crystal & symmetry & method & states at the Fermi level [per eV per atom] \\
\hline
Y2RhIrGa2 & Pmc21 & r²SCAN & 0.66 \\
ScAuZn11 & C2/m & r²SCAN & 0.26 \\